Computed values

- TaMn, (110) film, about 13 Å thick, with Ru for the outermost Mn: HSE12 electron work function 5.11 eV
- WRb2Br6 (1 1 1) surface (Fm-3m), 11.9 Å thick layer: optB88-vdW electron work function 4.41 eV
- PtV11 (0 0 1) surface (Immm), 6.2 Å thick layer: HSE06 electron work function 4.85 eV
- SnSi8C (0 1 0) surface (Cm), 5.6 Å thick layer: LDA electron work function 4.80 eV
- Ti2Ta2Zn (Fmmm), (100) surface, 3.5 Å film: r2SCAN+SOC electron work function 4.12 eV
- Ni6Ti7 (10-11) surface (R-3m), 12.3 Å thick layer: HISS electron work function 3.91 eV
- GaZn2Rh (0001) surface (P6_3/mmc), 15.8 Å thick layer: TM electron work function 4.22 eV
- Nb2In5, (100) film, about 10 Å thick, with Ga for the outermost In: PBEsol electron work function 4.22 eV
- BaRh2Sn (P63/mmc), (10-10) surface, 3.9 Å film: r2SCAN electron work function 2.72 eV
- BiTaTi2 (1 1 0) surface (P4/mmm), 9.8 Å thick layer: PBEsol electron work function 4.24 eV
- AlIn2NiIr2Ti3, slab cut parallel to the (010) plane, thickness: approx. 13 Å, indexing: ordered cell, substitution: Ga for outermost In: r2SCAN electron work function 4.28 eV
- WV2, slab cut parallel to the (10-10) plane, t_film ≈ 11 Å, surface ∥ parent {211}_cubic, outermost V → Cr: PBEsol electron work function 4.37 eV
- AlZn3Ag3 (0001) surface (P6_3/m), 11.1 Å thick layer: HSE06 electron work function 4.57 eV
- HfSc2Ge2 (1 0 0) surface (P4/mbm), 14.2 Å thick layer: HSEsol electron work function 3.64 eV
- Sn3Pd2RhY3 (10-10) surface (P-62m), 19.5 Å thick layer: PBEsol electron work function 3.34 eV
- In2NiPt3La2 (11-20) surface (P3m1), 11.4 Å thick layer: r2SCAN+rVV10 electron work function 3.50 eV